* ScZrGa2 in Amm2: r²SCAN (remark: metallic, and in good metals electrons carry most of the heat) bulk over shear modulus 1.61, longitudinal sound speed 5.65 km/s, transverse sound speed 3.29 km/s, mean sound speed 3.65 km/s, Debye temperature 403 K, minimum lattice thermal conductivity 0.94 W/(m K)
* La8 P3 S1 Te4 in R-3m: r²SCAN+rVV10 calculated band gap 0.00 eV
* Pd3 Zn1 Zr8 in P4/mmm: r²SCAN permittivity at 633 nm (ε1) -4.2, permittivity at 633 nm (ε2) 28
* Cs2 Cu3 F12 Y1 in C2/m: r²SCAN nearest neighbours (Cu–F) 1.90 Å, nearest neighbours (Y–F) 2.13 Å, nearest neighbours (Cs–F) 3.01 Å
* CaV3O6 in P42/nmc: r²SCAN+U magnetic moment 0.50 μB/atom
* Br7 Na3 Th1 in Cm: r²SCAN+rVV10 distance to the next valence band 0.06 eV
* Rh5Ir2Pt5 in C2/m: r²SCAN absorption of a small sphere in water (400 to 700 nm) 7.5 μm²/μm³, absorption of a small sphere in water (700 to 1350 nm) 1.5 μm²/μm³
* B2 Fe1 Nb2 in Cmmm: r²SCAN permittivity at 633 nm (ε1) 6.8, permittivity at 633 nm (ε2) 22
* BiAlTaO6 in P312: r²SCAN nearest neighbours (Al–O) 1.91 Å, nearest neighbours (Ta–O) 1.98 Å, nearest neighbours (Bi–O) 2.27 Å
* Cu4 S16 Zr7 in R3m: r²SCAN density 4.10 g/cm³
* Cs1 O8 Pd1 Tc2 in C2/m: HSE calculated least direct gap 1.25 eV
* Ag2 Pa1 Rb2 Te4 in C2/m: r²SCAN+rVV10 energy above hull 0.0 meV/atom, cohesive energy 3.70 eV/atom, density 6.24 g/cm³, formation energy with spin-orbit coupling -0.925 eV/atom
* Fe2 P2 Sc1 in I4/mmm: r²SCAN nearest neighbours (Fe–P) 2.17 Å, nearest neighbours (Sc–P) 2.88 Å
* F2 Li2 Mn1 O8 P2 V1 in P-1: r²SCAN+U shifted to the HSE06 gap refractive index at 589 nm (at 49° from a) 1.65, refractive index at 589 nm (at 39° from b) 1.77, refractive index at 589 nm (at 29° from c) 2.14
* Ba4 I2 S1 Se1 in P2/m: r²SCAN+rVV10 shear modulus 17.5 GPa, Young's modulus 44.9 GPa, Poisson ratio 0.28, density 5.05 g/cm³, hydrostatic bulk modulus 34.3 GPa, universal anisotropy index 3.0
* Cu1 Ir1 Si2 Sr1 in I-4m2: r²SCAN bulk modulus 97 GPa